Calculations on a neutral Te vacancy defect (Vac_Te) in rhombohedral As2Mg4Se2Te3Zn4 in R3m, rhombohedral (Te-rich) with r2SCAN+rVV10 yield a defect formation energy of 3.6 eV.
With r2SCAN+rVV10, we obtain for a neutral Sn vacancy defect (Vac_Sn) in triclinic Cl38FHK8Sn8Sr8 in P1, triclinic (Sn-rich) a defect formation energy of 0.0 eV.
Calculations on a neutral W vacancy defect (Vac_W) in orthorhombic O12W3Y2 (W-rich) with r2SCAN yield a defect formation energy of 13.3 eV.
Calculations on a neutral Sr vacancy in SrCe2O4 in R-3m (Sr-rich) with r2SCAN yield a defect formation energy of 1.2 eV.
With r2SCAN, we obtain for a neutral O vacancy defect (Va_O) in orthorhombic protactinium vanadium oxide (PaVO5) in Pma2, orthorhombic (O-rich) a defect formation energy of 1.9 eV.
With r2SCAN+rVV10, we obtain for a neutral Te vacancy in KBa4Sr3Bi3Te3 in P21/m (Te-rich) a defect formation energy of 4.2 eV.
With r2SCAN, we obtain for a neutral O vacancy defect (Vac_O) in rhombohedral HfMn4O24Sc3Ti8 in R3, rhombohedral (O-rich) a defect formation energy of 6.0 eV.
Calculations on a neutral N vacancy in Lu7ScHf6N14 in R-3 (N-rich) with PBEsol yield a defect formation energy of 4.2 eV.
With r2SCAN, we obtain for a neutral Ca vacancy defect (Vac_Ca) in rhombohedral calcium tin telluride (Ca8Sn2Te9) in R-3m, rhombohedral (Ca-rich) a defect formation energy of 4.5 eV.
With r2SCAN, we obtain for a neutral Ba vacancy in Ba13Au14Bi14 in P-3 (Ba-rich) a defect formation energy of 4.0 eV.
With r2SCAN, we obtain for a neutral Hf vacancy defect (Vac_Hf) in hexagonal Hf2Sn intermetallic in P63/mmc, hexagonal (Hf-rich) a defect formation energy of 1.0 eV.
Calculations on a neutral O vacancy in NaCu3Ti2Ta2O12 in Pn-3 (O-rich) with r2SCAN yield a defect formation energy of 4.2 eV.